DFT results

r²SCAN predicts that ScCoCuSi2 in I-4m2 has a formation energy from the elements of -0.57 eV atom⁻¹.

r²SCAN predicts that Nb12PtAu3 intermetallic in Pmmm has a width of the hyperbolic region of 0.00 eV and a ⟨ε2^inter⟩ (800–2500 nm) of 71.

r²SCAN shifted to the HSE06 gap + SOC predicts that the bismuth fluoride BiF3 in Cmcm has a direct absorption edge (α = 1 μm⁻¹) of 5.52 eV, a calculated absorption onset relative to the band gap of 0.00 eV, a direct absorption edge (α = 10 μm⁻¹) of 5.68 eV, a direct absorption coefficient at 589 nm of 0.00 per μm and an ideal solar cell efficiency for a 0.5 μm thick absorber with direct absorption only of 0.0 %.

r²SCAN predicts that the lithium nickel uranium sulfide LiNiUS3 in P21/m has an occupied S 3p band center relative to the Fermi level of -3.56 eV.

HSE06 gives Ba2MnSbO6 in I4/mmm a largest absolute integrated magnetization in any Mn atomic sphere of 3.36 μ_B.

r²SCAN+U+rVV10 predicts that KMnRhCl6 in P312 has a net magnetic moment μ of 0.56 μ_B/atom.

r²SCAN predicts that LaIrCu4 intermetallic in Cmmm has a ħω_p (intraband, unscreened) of 4.27 eV, an unscreened plasma energy (minimum over polarisation directions) of 3.06 eV, a plasmonic quality factor −ε1/ε2 at 633 nm of 0.20, an opaque-surface solar absorptance α_sol of 37 %, a luminous transmittance of a 10 nm thick film of 18 % and a ⟨ε2^inter⟩ (800–2500 nm) of 38.

r²SCAN gives MgHfCo2 intermetallic in P4/mmm a Co-site μ_spin magnitude (incl. SOC) of 1.25 μ_B.

r²SCAN gives Y3Ag2Zn intermetallic in P4/mmm a modulus of rigidity of 32.6 GPa, a Young's modulus E of 84.7 GPa, a Poisson coefficient of 0.30, a mass density of 6.48 g/cm³, an inverse volume compressibility of 69.7 GPa and a universal anisotropy index (5G_V/GR + KV/KR − 6) of 0.19.

r²SCAN+U gives Fr3VCl6·4H2O in Immm an avg. Bader charge (Fr) of 0.89 e, an avg. Bader charge (V) of 1.99 e, an avg. Bader charge (O) of -1.26 e, an avg. Bader charge (H) of 0.63 e and an avg. Bader charge (Cl) of -0.78 e.

r²SCAN predicts that CeCuSe2 in P21/c has a hole effective density of states (Nv) at 300 K of 1e+20 per cm³, a separation of the two highest valence bands in the VBM spin channel of 0.00 eV and a ΔE to VB top of opposite spin of 0.49 eV.

r²SCAN predicts that ScHf2Zn6 intermetallic in P6/mmm has a modulus of rigidity of 74.9 GPa, a Young's modulus E of 183 GPa, a Poisson coefficient of 0.22, a mass density of 8.80 g/cm³, an inverse volume compressibility of 110 GPa and a universal anisotropy index (5G_V/GR + KV/KR − 6) of 0.16.

r²SCAN predicts that the rhodium tin antimonide Rh4Sn3Sb in Pm has a bulk modulus of 137 GPa.

r²SCAN gives KAl(CO3)(OH)2 in Cmcm a hole mass along the b-axis of 3.6 m₀, an effective hole mass along the crystallographic c axis of 4.3 m₀ and a hole effective mass along a of 11 m₀.

HSE06 gives the nickel oxide Ni5O8 in R-3m a calculated bandgap energy of 2.04 eV.

r²SCAN gives ScNi2Sn intermetallic in P63/mmc (remark: metallic, and in good metals electrons carry most of the heat) a K/G of 2.23, a speed of longitudinal sound waves of 5.33 km s⁻¹, a shear-wave speed cs of 2.83 km s⁻¹, a mean acoustic wave velocity of 3.16 km s⁻¹, a Debye temperature of 375 K and a theoretical minimum κL of 0.97 W/(m K).

r²SCAN predicts that Ag3Zn3In intermetallic in P63/m has a ħω_p (intraband, unscreened) of 7.20 eV, an unscreened plasma energy (minimum over polarisation directions) of 7.01 eV, an energy of the lowest plasmon mode of 10.76 eV, a plasmonic quality factor −ε1/ε2 at 633 nm of 0.52, an opaque-surface solar absorptance α_sol of 22 % and a luminous transmittance of a 10 nm thick film of 18 %.

r²SCAN+rVV10 predicts that the palladium vanadium telluride PdVTe5 in Cmcm has a V-site μ_spin magnitude (incl. SOC) of 0.98 μ_B.

r²SCAN predicts that MgPd2In2 intermetallic in P-3m1 has an interband contribution to ε2 at 0.5 eV of 18, an interband contribution to ε2 at 0.75 eV of 12, an interband contribution to ε2 at 1 eV of 16, an interband contribution to ε2 at 1.25 eV of 13, an interband contribution to ε2 at 1.5 eV of 7.3 and an interband contribution to ε2 at 2 eV of 7.0.

r²SCAN+rVV10 predicts that (C12H14N2)Br2 in P-1 has an electron effective mass along a direction 19° from [10−1] of 2.0 m₀, an electron effective mass along a direction 19° from [101] of 2.6 m₀ and an electron effective mass m* along a direction tilted 14° from the reciprocal axis b* of 9.1 m₀.

r²SCAN gives Cr3Rh2N in P4132 a C11 of 271 GPa, a C12 of 124 GPa and a C44 of 91.8 GPa.

r²SCAN predicts that the barium zirconium oxide Ba2ZrO4 in Pbam has a K/G of 2.38, a speed of longitudinal sound waves of 5.22 km s⁻¹, a shear-wave speed cs of 2.71 km s⁻¹, a mean acoustic wave velocity of 3.04 km s⁻¹, a Debye temperature of 352 K and a theoretical minimum κL of 0.90 W/(m K).

r²SCAN predicts that Ba3InZr2O9 in P-3m1 has an absolute value of the nuclear quadrupole coupling constant of zirconium of 0.211 MHz and a max. NQR freq. (Zr) of 0.063 MHz.

r²SCAN+U predicts that the thallium neptunium oxide Tl2Np2O7 in C2/m has a principal EFG component Vzz at the Tl site of -5.41 ×10²¹ V/m² and a Tl-site field-gradient asymmetry parameter of 0.84.